{"formula": "chlorargyrite (silver(I) chloride)", "xc": "HSE06 hybrid DFT", "formation energy [eV/atom]": -0.60, "lab value": "formation enthalpy -30 kcal/mol"}
{"formula": "trigonal thallium metaphosphate (TlPO3)", "sg": "P-31c, #163", "xc": "r2SCAN+rVV10", "magnetic moment [μB/atom]": 0.00}